compound, symmetry, theory, remark, result
Y2GaAlN4, I-4, AM05, doubtful, effective mass of electrons 0.64 m₀
monoclinic Cu2InAlO4, "P2/m, #10", GGA-PBEsol, -, formation enthalpy -1.57 eV/atom
Cd2Mg2S3Te, R3m, GGA-PBEsol, -, GH 16.29 GPa; Hill Young's modulus EH 44.24 GPa; single-crystal elastic constant C11 79.53 GPa; single-crystal elastic constant C12 40.61 GPa; single-crystal elastic constant C13 35.40 GPa
monoclinic Ca2CdZnSe2S2, "C2, #5", HSE, -, "calculated lowest direct bandgap 2.870 eV; hole conductivity effective mass (directional harmonic mean) 2.284 m₀; GH 9.69 GPa; Hill Young's modulus EH 27.18 GPa; isotropic Poisson ratio (VRH) 0.402; speed of sound (longitudinal, polycrystalline) 4.115 km s⁻¹"